First-principles data

When SrP2O6 (C2221) is calculated with r²SCAN, the density ρ is 3.21 g/cc and the cohesive energy is 5.53 eV atom⁻¹. Experimentally, SrP2O6 (amorphous) has a density of 3.15 g/cm³ (melt-quenched glass).
We ran r²SCAN on ordered Mg0.5Cd0.5F2 (I4_1/a, no. 88) and found that its density ρ is 4.87 g/cc, its energy relative to the most stable decomposition products is 65 meV/atom and its cohesive energy is 4.14 eV atom⁻¹.
We ran r²SCAN on WMn2Co4Si (P4/mmm, no. 123) and found that its density ρ is 9.73 g/cc, its cohesive energy is 4.98 eV atom⁻¹ and its total density of states (TDOS) at EF is 0.42 per eV per atom.
We ran r²SCAN on LaYMgHfO6 (P2_1, no. 4) and found that its density ρ is 6.92 g/cc, its energy relative to the most stable decomposition products is 44 meV/atom and its cohesive energy is 6.95 eV atom⁻¹.
When Li2B2S5 (Cmcm, no. 63) is calculated with r²SCAN, the density ρ is 1.82 g/cc, the energy relative to the most stable decomposition products is 7 meV/atom and the cohesive energy is 4.19 eV atom⁻¹.
We ran r²SCAN on Mn3FeN (P4/mmm) and found that its density ρ is 6.54 g/cc, its energy relative to the most stable decomposition products is 58 meV/atom, its cohesive energy is 4.07 eV atom⁻¹ and its total density of states (TDOS) at EF is 0.49 per eV per atom.
When LiYbO2 (I4_1/amd, no. 141) is calculated with r²SCAN, the density ρ is 7.35 g/cc, the energy relative to the most stable decomposition products is 15 meV/atom and the cohesive energy is 5.23 eV atom⁻¹.
We ran r2SCAN+rVV10 on ordered Ba0.5Sr0.5I2 (Imma, no. 74) and found that its density ρ is 3.90 g/cc, its energy relative to the most stable decomposition products is 81 meV/atom and its cohesive energy is 3.60 eV atom⁻¹.
We ran r²SCAN on Ba2MgSb2 (Pmmn, no. 59) and found that its density ρ is 4.67 g/cc, its energy relative to the most stable decomposition products is 43 meV/atom and its cohesive energy is 3.30 eV atom⁻¹.
When Na2MgF4 (Fd-3m) is calculated with r²SCAN, the density ρ is 2.70 g/cc, the energy relative to the most stable decomposition products is 85 meV/atom and the cohesive energy is 4.32 eV atom⁻¹.
We ran GGA-PBE on TaMo2B2 (Pmmn, no. 59) (without spin polarization) and found that its density ρ is 11.01 g/cc, its cohesive energy is 7.17 eV atom⁻¹ and its total density of states (TDOS) at EF is 0.48 per eV per atom.
When Ca3Ir3ZnGe4 (R3m) (no spin) is calculated with r²SCAN, the density ρ is 7.95 g/cc, the cohesive energy is 4.69 eV atom⁻¹ and the total density of states (TDOS) at EF is 0.34 per eV per atom.
We ran r2SCAN+U on La2Co2O5 (Pnma) and found that its density ρ is 6.34 g/cc and its energy relative to the most stable decomposition products is 24 meV/atom.
We ran r2SCAN+U on Co3Si4O12 (C2) and found that its density ρ is 3.87 g/cc and its energy relative to the most stable decomposition products is 120 meV/atom.
When La2MnI (P-6m2, no. 187) is calculated with GGA-PBE, the density ρ is 6.05 g/cc, the cohesive energy is 3.63 eV atom⁻¹ and the total density of states (TDOS) at EF is 1.21 per eV per atom.
When CaLaAg (Pnma) is calculated with r²SCAN, the density ρ is 5.24 g/cc, the energy relative to the most stable decomposition products is 60 meV/atom, the cohesive energy is 3.11 eV atom⁻¹ and the total density of states (TDOS) at EF is 0.67 per eV per atom.
When YbIrIn5 (P4/mmm, no. 123) is calculated with r²SCAN, the density ρ is 9.75 g/cc, the energy relative to the most stable decomposition products is -31 meV/atom, the cohesive energy is 3.48 eV atom⁻¹ and the total density of states (TDOS) at EF is 0.37 per eV per atom.
We ran r2SCAN+rVV10 on SrBiO2Cl (P2_1/m, no. 11) and found that its density ρ is 5.62 g/cc, its energy relative to the most stable decomposition products is 29 meV/atom and its cohesive energy is 4.57 eV atom⁻¹.
When Ti2CuBe3 (R-3m) is calculated with GGA-PBEsol, the density ρ is 4.55 g/cc and the total density of states (TDOS) at EF is 0.52 per eV per atom.
We ran r2SCAN+U on Li2MnCrO4 (P-1, no. 2) and found that its density ρ is 4.29 g/cc and its energy relative to the most stable decomposition products is 18 meV/atom.
We ran r2SCAN+rVV10 on Na2BeGe3 (Pmmn, no. 59) and found that its density ρ is 3.57 g/cc, its cohesive energy is 3.14 eV atom⁻¹ and its total density of states (TDOS) at EF is 0.04 per eV per atom.
When P4S5I2 (P1) is calculated with r2SCAN+rVV10, the density ρ is 2.77 g/cc, the energy relative to the most stable decomposition products is 95 meV/atom and the cohesive energy is 3.04 eV atom⁻¹.
When BaMgSn (P4/nmm) is calculated with r2SCANh, the density ρ is 4.67 g/cc.
We ran r2SCAN+rVV10 on LaSbTe (Pnma, no. 62) and found that its density ρ is 6.87 g/cc, its energy relative to the most stable decomposition products is -104 meV/atom, its cohesive energy is 4.67 eV atom⁻¹ and its total density of states (TDOS) at EF is 0.054 per eV per atom.
When KCu3S2 (P-3m1, no. 164) is calculated with r2SCAN+rVV10, the density ρ is 3.64 g/cc, the energy relative to the most stable decomposition products is 25 meV/atom and the cohesive energy is 3.81 eV atom⁻¹. In the lab, KCu3S2 (CsAg3S2 type, C2/m) shows a density of 4.46 g/cm³ (X-ray density, X-ray diffraction).
We ran r²SCAN on NaRu2As2 (I4/mmm, no. 139) and found that its density ρ is 6.95 g/cc, its energy relative to the most stable decomposition products is 11 meV/atom, its cohesive energy is 4.31 eV atom⁻¹ and its total density of states (TDOS) at EF is 0.46 per eV per atom.
When TaNi2B2 (I4/mmm, no. 139) is calculated with r²SCAN, the density ρ is 11.08 g/cc, the cohesive energy is 6.48 eV atom⁻¹ and the total density of states (TDOS) at EF is 0.409 per eV per atom.
When B4CN3 (P-43m, no. 215) is calculated with r²SCAN, the density ρ is 3.30 g/cc, the energy relative to the most stable decomposition products is 292 meV/atom, the cohesive energy is 6.61 eV atom⁻¹ and the total density of states (TDOS) at EF is 0.27 per eV per atom.
When Mn2Rh3Ge (P-3m1) is calculated with r2SCAN+rVV10, the density ρ is 9.96 g/cc, the energy relative to the most stable decomposition products is -18 meV/atom, the cohesive energy is 5.32 eV atom⁻¹ and the total density of states (TDOS) at EF is 0.26 per eV per atom.
We ran r2SCAN+D4 on SiOCl2 (P-1) and found that its density ρ is 2.00 g/cc and its energy relative to the most stable decomposition products is 103 meV/atom.
When Cs2ZrSb2 (Ibam, no. 72) is calculated with r²SCAN, the density ρ is 4.14 g/cc, the energy relative to the most stable decomposition products is -23 meV/atom and the cohesive energy is 3.13 eV atom⁻¹.
We ran r²SCAN on Ta2Co (I4/mcm) and found that its density ρ is 15.23 g/cc, its energy relative to the most stable decomposition products is -39 meV/atom, its cohesive energy is 7.06 eV atom⁻¹ and its total density of states (TDOS) at EF is 0.80 per eV per atom.